DFT-PBEsol gives OSeZr [I-4m2, tetragonal] (in the ZrOS lattice) a ⟨dNN⟩ of 2.256 angstrom and an avg. NN distance at the Se site (3 neighbors) of 2.457 angstrom.

DFT-PBEsol predicts that ordered In0.5Al0.5P0.5As0.5 [P3m1, trigonal] (in the InGaPAs lattice) has a ⟨dNN⟩ of 2.434 angstrom and an avg. NN distance at the Al site (4 neighbors) of 2.451 angstrom.